First-principles data

Q: What does r2SCAN+rVV10 give for glassy Ga$_{20}$Ge$_{25}$As$_6$Se$_{49}$ (remark: a learned potential made the glass)?
A: The density is 4.79 g/cm³.

Q: What does r2SCAN+rVV10 give for glassy Si$_{0.84}$Zr$_{0.16}$O$_{0.301}$N$_{1.133}$ (remark: a learned potential made the glass)?
A: The Cahill-Pohl minimum thermal conductivity at 300 K is 1.4 W/(m K), the Cahill-Pohl minimum thermal conductivity at high temperature is 1.9 W/(m K), the longitudinal speed of sound is 8.47 km/s and the transverse speed of sound is 4.76 km/s.

Task: estimate the r2SCAN+rVV10 result for glassy As$_{26}$Te$_{33}$Se$_{41}$ (remark: a learned potential made the glass; this method failed its lab check; its conductivities tend to be low).
Answer: Allen-Feldman thermal conductivity at 300 K 0.137 W/(m K) and thermal diffusivity at 300 K 0.110 mm²/s

Task: estimate the r2SCAN+rVV10 result for glassy (ZrO$_2$)$_{0.683}$(Ta$_2$O$_5$)$_{0.162}$(SiO$_2$)$_{0.12}$(Nb$_2$O$_5$)$_{0.036}$ (remark: a learned potential made the glass).
Answer: electronic dielectric constant 4.30 and static dielectric constant 20.0

Q: What does r2SCAN+rVV10 give for glassy (SiO$_2$)$_{0.57}$(Al$_2$O$_3$)$_{0.266}$(HfO$_2$)$_{0.165}$ (remark: a learned potential made the glass; this method failed its lab check; its conductivities tend to be low)?
A: The Allen-Feldman thermal conductivity at 300 K is 0.854 W/(m K) and the thermal diffusivity at 300 K is 0.415 mm²/s.

Task: estimate the r2SCAN with HSE06's shift result for glassy Ge$_{10}$As$_{20}$Te$_{48}$S$_{22}$ (remark: a learned potential made the glass).
Answer: refractive index at 1550 nm 3.727

Task: estimate the r2SCAN+rVV10 result for amorphous Hf89Al11 oxynitride with 5% N (remark: a learned potential made the glass).
Answer: density 9.013 g/cm³, Young's modulus 165.138 GPa, mean coordination of the cations 6.179, mean bond length 2.087 Å and formation energy -3.571 eV/atom

Q: What does r2SCAN+rVV10 give for amorphous Hf59Zr41 oxynitride with 39% N (remark: a learned potential made the glass)?
A: The density is 8.080 g/cm³, the Young's modulus is 157.822 GPa, the mean coordination of the cations is 6.018, the mean bond length is 2.143 Å and the formation energy is -2.871 eV/atom.